DFT results

A surface Mg atom (bonded to 5 O, and to F of the adsorbate; 1.1 Å below the adsorbate-free surface's top heavy atom; one of 3 alike) beside reacted CF2 (split into CHFO (with OH from the slab, with no bond to the surface) and F (on Mg)) on hydroxylated MgO(111) (13.1 bridging OH/nm²) (θ = 1.09 nm⁻²) was studied in HSE06 ΔSCF on r2SCAN+rVV10 geometries (remark: its lab check passed, but had no case like this; its calibration, in a metal, may not carry over; other products may be lower), where its Mg 2p3/2 core ionization energy (relative to the vacuum level of the surface with no adsorbate, calibrated using one experimental peak) equals 51.95 eV.